Calculated properties

1. SiF2 adsorbed on the α-cristobalite SiO2 (101) surface with 2.4 OSiMe3 nm⁻² and 2.4 OH nm⁻², coverage 0.61 per nm², reacted: SiCH3F2 (with CH3 from the surface, on Si): rev-vdW-DF2//r²SCAN+rVV10 (remark: not checked against measurements; one of several forms of this termination; other products may be lower) E_ads for reactive adsorption from the gas phase (negative if exothermic) -1.44 eV